PET-MAD-S 1.6 (machine-learned potential) run on rhombohedral MgCN2 in R-3m, uniaxial [11-20] strain of -0.8% finished: energy difference ΔE with respect to the unstrained lattice = 0.282 meV atom⁻¹, σ (uniaxial, tension positive) = -1.047 GPa
MEAM (force field) run on orthorhombic V5Pd in Cmmm, uniaxial [001] strain of -1.5% (remark: doubtful: it relaxed to a cell whose proportions differ from the given one's by over 8%) finished: energy difference ΔE with respect to the unstrained lattice = 0.548 meV atom⁻¹, σ (uniaxial, tension positive) = -0.894 GPa
GFN1-xTB (tight binding) run on monoclinic MoSSe in Cm, biaxially strained by +2.25% in the (100) plane (remark: doubtful: it relaxed to a cell whose proportions differ from the given one's by over 8%) finished: energy difference ΔE with respect to the unstrained lattice = 9.891 meV atom⁻¹, average in-plane normal stress (+ tensile, − compressive) = 3.606 GPa
HSE06 run on tetragonal Hf3Fe2Ni in P4/mmm, uniaxial [100] strain of +3% (remark: doubtful) finished: energy difference ΔE with respect to the unstrained lattice = 9.335 meV atom⁻¹
r2SCAN+D3(BJ)-ATM run on Ba2SrCl6 in P-62m, +3% shear strain between [1-100] and [0001] finished: energy difference ΔE with respect to the unstrained lattice = 1.676 meV atom⁻¹, shearing stress = 0.650 GPa
HSE12s run on RbTlCuAuI4 in C2, -0.5% uniaxial strain along [100] finished: energy difference ΔE with respect to the unstrained lattice = 0.023 meV atom⁻¹, σ (uniaxial, tension positive) = -0.067 GPa
r2SCAN+D3(BJ) run on hexagonal CaZnOS in P6_3mc, uniaxial [11-20] strain of +0.75% finished: energy difference ΔE with respect to the unstrained lattice = 0.315 meV atom⁻¹, σ (uniaxial, tension positive) = 0.791 GPa
PET-OMAD-S (machine-learned potential) run on orthorhombic Ag2HgSnS2Se2 in Fmm2, biaxially strained by -1.2% in the (001) plane finished: energy difference ΔE with respect to the unstrained lattice = 0.986 meV atom⁻¹, average in-plane normal stress (+ tensile, − compressive) = -0.517 GPa